{"formula": "monoclinic CdAg2GeTe2S2", "sg": "No. 5", "xc": "r²SCAN+D3(BJ)", "remark": "doubtful: it includes the strain energy of another functional's geometry", "energy of mixing from Ag2CdGeTe4 and Ag2CdGeS4 in the I-4 structure [meV/atom]": 31.54}